{"compound": "a-Nb₂O₅", "system": "reaction Nb-O + H2O → Nb-OH + H-O of one molecule with one Nb-O bond, in the product state after cleavage of one typical Nb–O bond (length 2.05 Å, Nb–O–Nb angle 110°, Nb center bound to 7 O, departing O to 2 Nb)", "method": "r2SCAN+rVV10", "remark": "a learned potential made the glass; other bonds change too; the attacked bond doesn't fully break", "leaving-group distance d(Nb–O_lg) at the attacked Nb [Å]": 2.14, "Nb–O distance (attacked atom to the molecule's O) [Å]": 2.20, "distance of the transferred hydrogen atom from the molecule's oxygen atom [Å]": 3.66, "interatomic distance between the departing O and the migrating H [Å]": 0.97}